Task: estimate the HSE03 result for MnHgO3 [Pm-3m].
Answer: largest local spin magnetic moment μ_spin 2.599 μB

Q: What does PET-MAD-S 1.6+D3(BJ) (machine-learned potential) give for luzonite-type In0.25Ga0.75P?
A: The isotropic aggregate V_S is 3.191 km s⁻¹ and the Debye temperature from elastic constants is 381.3 K.

Q: What does PW91 give for a neutral native O interstitial in MgO (magnesium oxide) (Mg-rich environment, 54 atoms per supercell) (remark: doubtful: it includes the strain energy of another functional's geometry)?
A: The formation energy E_f is 8.58 eV.

Task: estimate the GGA-PBE result for a (010)-oriented ordered Ga0.5Al0.5N surface [Cm] (4.8 Å thick film).
Answer: ionisation energy 5.45 eV

Task: estimate the HSE06@PBE result for ordered AlAs0.2P0.4Sb0.4 [P1].
Answer: computed bandgap 1.82 eV

Q: What does GGA-PBE give for a (11-20)-oriented Ca3SSe2 surface [P-6m2] (6.1 Å thick film)?
A: The ionisation energy is 4.51 eV.

Task: estimate the GGA-PBEsol result for Fe on the Ni site (6-fold site) in Ni5Y [P6/mmm] (6.67% Fe substitution).
Answer: unit-cell parameter a 4.825 Å, unit-cell edge length c 3.902 Å, average distance from the dopant site to its 6 nearest neighbors 2.404 Å and volumetric strain based on volume per atom 0.780 %

Q: What does MACE-MPA-0 (machine-learned potential) give for Al5Cu2Ni2Ir [Cm]?
A: The formation enthalpy is -0.49 eV/atom.